Computed values

- Al17O21N3 in P1: r2SCAN meta-GGA formation energy per atom -3.01 eV atom⁻¹